Simulation summary

Crystal; Symmetry; System; Method; Remark; ΔE relative to the I212121 configuration [meV/atom]
CuAlSTe; Pmm2; -; MS0; doubtful: it includes the strain energy of another functional's geometry; 11.31
CuAlSSe; Cc; P1 order with 67% unlike pairs; r2SCAN meta-GGA; -; -3.716
KAlSeTe; P2221; -; LAK; doubtful: it includes the strain energy of another functional's geometry; -4.621
MgSnCSe; Amm2; -; PBEsol+D3(BJ); doubtful: it includes the strain energy of another functional's geometry; 35.82
AgAlSTe; P1; ordering with P1 symmetry, 58% of pairs unlike; PBEsol+D3(BJ); doubtful: it includes the strain energy of another functional's geometry; 3.848
CdSnAsP; C2; ordering with C2 symmetry, 67% of pairs unlike; DFT (PBEsol); -; 0.000
AgPAsN; C2; ordering with C2 symmetry, 36% of pairs unlike; DFT-LDA; doubtful: it includes the strain energy of another functional's geometry; 68.34
MgGeSbAs; C2; ordering with C2 symmetry, 67% of pairs unlike; PBEsol0; doubtful: it includes the strain energy of another functional's geometry; -0.033